Computed values

With r2SCAN, we obtain for an iridium substitutional on tantalum in orthorhombic tritantalum pentanitride (on the 8f site with 6 N neighbours at a mean 2.09 Å) (remark: this charge state isn't settled) a Bader charge of the Ir atom in charge state +1 of 1.67 e and a Bader charge of the Ir atom in charge state 0 of 1.54 e.